First-principles data

[HSE06+D3] Pt1 S6 Sn1 Ti1 (R3, #146), two-dimensional structure, 4 monolayers (remark: doubtful: the cells may differ in a second way, such as a distortion that only some of them made, so their differences needn't come from the stated change): calculated smallest direct gap = 1.843 eV
[hybrid DFT (HSE06)] Ca3Ag2F8 (P2/m), (100) surface, 13.3 Å film: calculated smallest direct gap = 3.902 eV